compound, case, functional, remark, reaction energy ΔE for taking up the ligand [eV]
"TiO2 (rutile, P4₂/mnm, clean (110) surface)", "reaction Ti(OCH3)* + CH3OH(g) → Ti(OCH3)2* + H* (on O) at a top Ti atom (originally bonded to 5 O), 1.15 nm² cell", ωB97M-V//r2SCAN+rVV10, not checked against measurements; a state may be metastable; sensitive to the slab's thickness, -0.19
bare rutile SnO2(110), "reaction Sn(acac)2* + Hacac(g) → Sn(acac)3* + H* (on O) at a top Sn atom (originally bonded to 5 O), 1.29 nm² cell", HSE06-D3(BJ)//r2SCAN+rVV10, not checked against measurements; a state may be metastable; crowded by its periodic images; sensitive to the slab's thickness, -0.55
LaF3(0001) surface, "reaction La(C2H5)* + F* + Zn(C2H5)2(g) → La(C2H5)2* + ZnF(C2H5)(g) at a top La atom (originally bonded to 9 F), 1.33 nm² cell", rev-vdW-DF2//r2SCAN+rVV10, not checked against measurements; a state may be metastable, 1.76
clean In2O3(111) slab with the bixbyite structure, "reaction In(acac)* + Hacac(g) → In(acac)2* + H* (on O) at a top In atom (originally bonded to 5 O), 1.78 nm² cell", RPBE//r2SCAN+rVV10, not checked against measurements; a state may be metastable, 0.77
α-AlF3(01-12) at its fivefold site, "reaction Al* + F* + HNMe2(g) → Al(NMe2)* + HF(g) at a top Al atom (originally bonded to 5 F), 1.92 nm² cell", RPBE//r2SCAN+rVV10, not checked against measurements; a state may be metastable, 1.85
HfF4(100) surface, "reaction HfCl3* + F* + HCl(g) → HfCl4* + HF(g) at a top Hf atom (originally bonded to 6 F), 1.52 nm² cell", rev-vdW-DF2//r2SCAN+rVV10, not checked against measurements; a state may be metastable, 0.78
clean monoclinic HfO2(-111) surface, "reaction Hf(hfac)* + Hhfac(g) → Hf(hfac)2* + H* (on O) at a top Hf atom (originally bonded to 6 O), 1.31 nm² cell", r2SCAN+rVV10, not checked against measurements; a state may be metastable, -2.45
MgCl2(10-14), "reaction MgBr* + Cl* + HBr(g) → MgBr2* + HCl(g) at a top Mg atom (originally bonded to 5 Cl), 1.56 nm² cell", RPBE//r2SCAN+rVV10, not checked against measurements, 0.06